Calculations on monoclinic HfZrO in No. 14 with r²SCAN yield a ratio of absorption cross-section to particle volume for a small sphere suspended in water at wavelengths of 400 to 700 nm of 13 μm²/μm³ and a ratio of absorption cross-section to particle volume for a small sphere suspended in water at wavelengths of 700 to 1350 nm of 5.3 μm²/μm³. With r²SCAN, we obtain for tetragonal Rh₄Pt₅Cu in No. 123 a ratio of absorption cross-section to particle volume for a small sphere suspended in water at wavelengths of 400 to 700 nm of 9.4 μm²/μm³ and a ratio of absorption cross-section to particle volume for a small sphere suspended in water at wavelengths of 700 to 1350 nm of 1.8 μm²/μm³.